Calculated properties

YGaAl2N4 in Pmm2, orthorhombic by HSE06 => calculated VBM–CBM gap 3.03 eV
SrTiF5 in C2/c, at 3 GPa by r2SCANh => calculated VBM–CBM gap 2.41 eV
ordered Cs0.5Rb0.5CaAs0.5Sb0.5 in P4mm, tetragonal by QSGW => calculated VBM–CBM gap 2.66 eV
Mg2YSbO6 in R-3, rhombohedral, keeping the Mg2BiSbO6 lattice by EV93 => calculated VBM–CBM gap 4.02 eV
KTlO2 in P-3m1, trigonal by HSE06 => calculated VBM–CBM gap 2.10 eV
1T-HfS2, sheared by +1.2% between the [1-100] and [11-20] axes by HSE06+D3(BJ) => calculated VBM–CBM gap 1.82 eV; vs experiment: unstrained HfS2 (P-3m1): band gap 1.96 eV
RbNaS in P4/nmm, tetragonal, +1% uniaxial strain parallel to [001] by HSE06@PBE => calculated VBM–CBM gap 3.43 eV
ScAlN2 in P4/nmm by MS-PBEl => calculated VBM–CBM gap 0.59 eV